Computed values

With r2SCAN+rVV10, we obtain for Mg3Te2Se in Cc a calculated density of 3.67 g/cc, an energy above the lowest-energy combination of other phases of 18 meV/atom and an E_coh of 3.35 eV atom⁻¹.
Calculations on YHfZr2N4 in R3m with r²SCAN yield a calculated density of 8.43 g/cc, an energy above the lowest-energy combination of other phases of 25 meV/atom, an E_coh of 7.09 eV atom⁻¹ and a density of states at the Fermi energy of 0.28 per eV per atom.
With G₀W₀@r2SCAN (with r2SCAN's spin-orbit coupling added), we obtain for CsSb (cesium monoantimonide) in P212121 a calculated direct QP gap (G₀W₀+SOC) of 1.42 eV and a calculated difference between the direct and fundamental band gaps (G0W0+SOC) of 0.00 eV.
With r2SCAN+rVV10, we obtain for the (101) SnCuZr surface in Pnma a surface energy of 1.67 J m-2.
Calculations on the (001) AgRuS2O8 surface in C2/m with r²SCAN (remark: may be polar) yield a surface energy of 0.70 J m-2.
Calculations on NaSnHPO4F in P21/c with HSE06 yield a calculated E_g^dir of 4.89 eV.
With r²SCAN, we obtain for the (10-1) Al2Ca5Si3O14 surface in P1 a surface energy of 1.09 J m-2.
With r2SCAN+U, we obtain for ScMn8Y7Te8O48 in P-1 a volume of 12.3 Å³/atom.
With rev-vdW-DF2, we obtain for Ta3Se2 in I4/mmm a volume of 19.4 Å³/atom.
Calculations on the (010) ZnTi2N surface in Cmcm with the study of adsorption in the RPA (on RPBE's orbitals and structures) yield a ΔE_RPA(top − best non-top site) for CO of 0.17 eV.
Calculations on Y4Ru4O13F in Imm2 with r²SCAN yield a ΔH_f of -2.49 eV atom⁻¹.
With r²SCAN, we obtain for Ir4La8Sr in I4/m a calculated density of 6.97 g/cc, an energy above the lowest-energy combination of other phases of 6 meV/atom, an E_coh of 5.37 eV atom⁻¹ and a density of states at the Fermi energy of 0.84 per eV per atom.
Calculations on perovskite calcium manganate in Pnma with r2SCAN, with HSE06's ε∞ yield a top of the phonon spectrum at Γ with the LO–TO correction applied of 795 cm⁻¹.
Calculations on a (331) slab of YB12 (yttrium dodecaboride) in Fm-3m with r²SCAN yield a surface energy of 2.80 J m-2.
Calculations on orthorhombic yttrium orthoaluminate with TASK yield a calculated min. direct gap minus E_g (TASK mGGA) of 0.00 eV.
Calculations on Co4MgScB4 in P4/mmm with r²SCAN yield a degree of elongation of the equilibrium particle shape of 1, a flatness of the Wulff polyhedron of 1.61, a fraction of the Wulff shape covered by the predominant {hkl} family of 33 %, an average surface energy of the equilibrium crystal shape of 2.23 J m-2, an energy of formation of a 5 nm nanocrystal of -0.203 eV atom⁻¹ and a sphericity of the Wulff shape of 0.92.
Calculations on CoNbB2 in Pnma with GGA-PBEsol yield a shear modulus G of 186 GPa and a Young's modulus of 462 GPa.
With r²SCAN, we obtain for SrCu2Sn2 in C2/m a volume of 22.4 Å³/atom.
Calculations on Cd2GeS4 in I-4 with HSE06 yield a calculated E_gap of 2.80 eV.
Calculations on Hg3Tl2S4 in C2/c with r2SCAN+rVV10 yield a calculated density of 8.26 g/cc, an energy above the lowest-energy combination of other phases of -10 meV/atom and an E_coh of 2.45 eV atom⁻¹.
Calculations on Sn2PdCa in Cmcm with r²SCAN yield a calculated density of 6.86 g/cc, an energy above the lowest-energy combination of other phases of -11 meV/atom, an E_coh of 3.84 eV atom⁻¹ and a density of states at the Fermi energy of 0.31 per eV per atom.
Calculations on Hf3YO in Pm-3m with r²SCAN yield a shear modulus G of 56 GPa and a Young's modulus of 145 GPa.
With r2SCAN+rVV10, we obtain for NbNa2I6 in R-3 a degree of elongation of the equilibrium particle shape of 1, a flatness of the Wulff polyhedron of 1.89, a fraction of the Wulff shape covered by the predominant {hkl} family of 34 %, an average surface energy of the equilibrium crystal shape of 0.16 J m-2, an energy of formation of a 5 nm nanocrystal of -0.887 eV atom⁻¹ and a sphericity of the Wulff shape of 0.87.
With the study of a defect in HSE06 (with r2SCAN+rVV10's lattice and size correction), we obtain for the Co(Sn) defect in 4H-tin(IV) sulfide in P63mc a donor ionisation energy E_C − E_D calculated with HSE06 of 1.20 eV, a HSE06 defect acceptor level above the VBM of 1.02 eV and an ionisation energy of the defect's deepest level with respect to the nearer band edge (HSE06) of 1.02 eV.
With HSE06 without dispersion (on r2SCAN+rVV10's structures), we obtain for InSbSe in P21/m (scheme: MBD-FI, parts: layers) a HSE06 exfoliation energy without dispersion correction of 3.9 meV Å⁻².
With r²SCAN, we obtain for spinel cadmium indate an optical dielectric constant calculated with r2SCAN of 4.36.
Calculations on AlPd in P213 with LDA yield a calculated E_gap of 0.00 eV.
With r2SCAN+rVV10, we obtain for double perovskite lanthanum zinc titanate a ΔH_f of -3.34 eV atom⁻¹.
Calculations on Ta3K4O10 in I4/mmm with r²SCAN yield a volume of 14.0 Å³/atom.
Calculations on Mg3CuAu4 in P4/mmm with r²SCAN yield a shear modulus G of 31 GPa and a Young's modulus of 86 GPa.
With r²SCAN, we obtain for the (311) surface of Ni7RhSi16 in Fm-3m (no spin) a surface energy of 1.47 J m-2.
Calculations on Rb2TaNiSe4 in Fddd with r2SCANh yield a calculated E_gap of 1.97 eV.